When Ca$_4$Co in Pm$\bar{3}$m is calculated with HSE06 hybrid DFT, the volume is 34.0 Å³/atom.
We ran r2SCAN meta-GGA on ScGaAl$_2$N$_4$ in P$\bar{4}$2m (+1.5% equibiaxial strain in (001)) and found that its strain-induced change in total energy is 3.374 meV/atom and its mean in-plane stress σ$_∥$ (positive = tensile) is 3.079 GPa.
We ran PET-OMAD-S (machine-learned potential) on CsRb$_2$I$_3$ in P$\bar{3}$m1 and found that its bulk modulus B is 10 GPa.
When Mg$_3$Cd$_2$HgTe$_6$ in P3m1 is calculated with DFT (PBEsol), the lowest zone-center optical phonon frequency (negative if imaginary) is 15.34 cm^-1.